DFT results

With HSE06 on r2SCAN+rVV10 geometries, we obtain for layered hexagonal (held flat) Al0.75Sc0.25N with B on 8.33% of the cation sites (clamped to the wurtzite phase's (0001) plane at +1% biaxial strain, one quasi-random Al32Sc12B4N48 cell) (remark: not checked against measurements) a relative energy (wurtzite film = 0) of 173.9 meV per formula unit.
With r2SCAN+rVV10, we obtain for the ligand transfer F* + Sn(acac)2 → acac* + SnF(acac), which hands acac to a top Al atom (originally bonded to 2 O and 2 F) on amorphous Al2O3 (7.2 F nm⁻²) (lateral cell area of 1.11 nm²) (remark: one patch of a glass that a learned potential made; the surface is metastable, as it has a lower form) an interatomic O-Al distance in the activated complex (bond made by the reaction) of 1.80 Å, an interatomic Sn-F distance in the activated complex (bond made by the reaction) of 2.31 Å, a Sn-O distance at the transition state, a bond that the reaction breaks, shorter of two of 2.32 Å, a Sn–O distance at the saddle point, longer of two bonds broken by the reaction of 2.66 Å, an interatomic F-Al distance in the activated complex (bond cleaved by the reaction) of 1.76 Å and a lower bound on the imaginary frequency of the transition state of 36 cm⁻¹.
Calculations on the aqueous equilibrium [Mn(H2O)6]³⁺ + F⁻ ⇌ [MnF(H2O)5]²⁺ + H2O with ωB97M-V/C-PCM//B3LYP-D4 with no outer waters (remark: the same calculation in ωB97M-V/SMD missed its lab check) yield a log10 of the complex formation constant at 25 °C of 36.4.
Calculations on an O atom (neighbours Ga at 1.84 Å (which has 3 O), In at 2.05 Å (6 O), In at 2.28 Å (6 O); 3.01 Å from the defect) at an O vacancy (charge +1; the missing O was bonded to 2 In, 1 Ga and 1 Zn; nearest metals Ga at 2.0 Å, Zn at 2.5 Å, In at 2.7 Å, In at 3.1 Å and In at 3.6 Å) in amorphous In-Ga-Zn oxide (In:Ga:Zn = 3:2:1) with LAK on r2SCAN geometries (remark: a learned potential made the glass; it may ionize in a larger cell; this form is never the stable one in HSE06) yield a N_s↑ − N_s↓ in the atom's PAW sphere of 0.007 electrons and a p-electron spin moment of the atom within its PAW sphere of 0.042 electrons.
With DFT-r2SCAN, we obtain for F on P's site in zinc-blende AlP (F-43m) (charge +2, F relaxed off the site) an on-site IFC of F (softest axis) of 3.0 eV/Å², an on-site IFC of F (intermediate axis) of 3.9 eV/Å² and a F self-force constant along the stiffest principal axis of 6.9 eV/Å².
Calculations on the reaction C2H4(g) → C2H4* (addition to dangling bonds; one C atom bonds to each site) at neighbouring atoms of two dimers in one row (bare Ge and bare Ge) on clean Si(001)-(2×1) (2.36 nm² slab cell) with HSE06-D3(BJ)//r2SCAN+rVV10 (remark: not checked against measurements; a state with two lone dangling bonds may have a lower, spin-polarized form) yield a reaction energy ΔE, separated reactants → product of -1.41 eV.
With ωB97M-V//ωB97X-D3(BJ), we obtain for the gas-phase ion-pair formation e⁻ + InMe2(CH2tBu) → InMe2⁻ + CH2tBu⁺ (rearranged) + e⁻ (remark: not checked against measurements) a thermochemical onset at 0 K of 7.79 eV.
With harmonic transition-state theory on r2SCAN+rVV10//rev-vdW-DF2, we obtain for the reaction CH3NCH* → CH2NCH* + H* on Ir(111) (remark: the same calculation in rev-vdW-DF2 missed its lab check on barriers) a log10 of the forward rate coefficient in s⁻¹ at 200 °C of 4.9, a log10 of the forward rate coefficient in s⁻¹ at 300 °C of 6.2, a log10 of the forward rate coefficient in s⁻¹ at 400 °C of 7.1 and a common logarithm of the rate constant of the back reaction in s⁻¹ per site, at 300 °C and unit coverages of 6.8.
With PBEsol ΔSCF on r2SCAN+rVV10 geometries, we obtain for an O atom (in ClMoO2; bonded to Mo) of the adsorbed product of the step MoO2Cl2 → MoO2Cl* + Cl* on bare Ge(100), with buckled dimers (p(2×2)) (coverage 0.78 per nm²) (remark: not checked against measurements; the product may have lower forms; less sure, as electrons probably drifted into a level that the hole pulls down) an O 1s binding energy shift relative to O bonded to Mo in gas-phase MoO2Cl2 of -2.95 eV.
Calculations on 180° domain wall on (010) in ferroelectric orthorhombic Pca2_1 HfO2 with H substituted for O at the wall (Pbca-type wall with reversed tetragonal displacements and in-register polar layers, defect of charge +1 at fractional coordinates (0.25, 0.25, 0.25) of the nonpolar parent, 4-fold oxygen site, wall area per defect 53 Å²) with PBEsol on r2SCAN+rVV10 geometries (remark: not checked against measurements; uncorrected for its images' field, which can attract the wall) yield an energy of attraction between the defect and the domain wall (negative if they repel) of -0.001 eV and an energy difference between the two domains (absolute value) of 0.000 eV.
Calculations on a C atom (in C2H6N; bonded to 3 H and N, and to Ru of the surface) of reacted Sn(NMe2)4 (split into C6H18N3Sn (on Al and Ru) and C2H6N (on Al and Ru)) on bare (110) face of RuAl (adsorbate coverage of 1.00 per nm²) with RPBE ΔSCF on r2SCAN+rVV10 geometries (remark: its lab check passed, but had no case like this; other products may be lower) yield a BE(C 1s) relative to the Fermi edge with single-line experimental calibration of 285.30 eV.
With DFT-HSE06, we obtain for the point defect Li_i in α-quartz silicon(IV) oxide (remark: a lower state may be missing; this method missed its lab check on levels) a FWHM at room temperature of the luminescence from hole capture by a centre of charge 0 of 1.19 eV.
With r2SCAN+rVV10, we obtain for the reaction HfCl4 → HfCl3* + Cl* at a full inhibitor layer of butylamine (bound by BuNH2 → C4H10N* + ½ H2; 2.5 per nm²), less one molecule per cell, on bare Ru(0001) (1.57 nm² cell) a transition-state Bader charge of the reacting Ru atom of 0.06 e, a transition-state Bader charge of the reacting Hf atom of 2.03 e and a transition-state Bader charge of the reacting Cl atom of -0.59 e.
With DFT-r2SCAN, we obtain for N on O's site in amorphous In-Ga-Zn oxide (In:Ga:Zn = 10:1:1) (charge +1, as N bonded to an O, with O bonded to Ga at 1.96 Å, In at 2.19 Å, and N bonded to Ga at 1.90 Å, Zn at 2.01 Å, In at 2.17 Å) (remark: a learned potential made the glass) an interatomic distance of the O–N bond of 1.584 Å, a highest harmonic LVM wavenumber of the defect in a rigid host of 773 cm⁻¹, a net Bader charge of that oxygen atom of -0.90 e and a net Bader charge of that nitrogen atom of -0.96 e.
Calculations on SiGe (space group F-43m) doped with 7.3×10²⁰ cm⁻³ Sn occupying 3.12% of the Si sublattice (ordered-alloy model without spin-orbit coupling, periodic arrangement of neutral dopant atoms, undoped bulk r2SCAN cell dimensions) with TASK on r2SCAN geometries (remark: not checked against measurements) yield a theoretical host E_g without dopants of 1.105 eV and a theoretical E_LUMO − E_HOMO of the doped cell over the sampled k-points of 1.066 eV.
With rev-vdW-DF2, we obtain for the TiSi2(131) surface step CH2CH(ad) → CH2C(ad) + H(ad) (Strukturbericht C54, Si/Ti-terminated, cell edges a < b < c) a C–H distance in the transition state, breaking bond of 1.68 Å, a rigid-slab imaginary frequency at the first-order saddle point, given as a positive number of 1048 cm⁻¹, a Bader charge on the adsorbate in the transition state (net) of -1.55 e and a zero-point vibrational energy correction to the forward reaction barrier of -0.14 eV.